Calculated properties

With PET-MAD-S 1.6 (machine-learned potential), we obtain for Mg3CdPd6Si2 (R3m) (remark: doubtful: the cell and its end members may not have kept one structure) an excess enthalpy over a mechanical mixture of R-3m Mg2Pd3Si and R-3m Cd2Pd3Si of -5.270 meV atom⁻¹.